Simulation summary

diffusion of the Ir vacancy along the coincidence interface of IrAl(110) with O-terminated α-quartz SiO2(0001), commensurate 10:6 interface supercell, rotated 0°, SiO₂ strained 1.4%/-0.6% / GGA-PBEsol (remark: the same calculation in r2SCAN missed its lab check; an idealized interface) / energy of the defect at the boundary minus that of the same defect in bulk IrAl -0.17 eV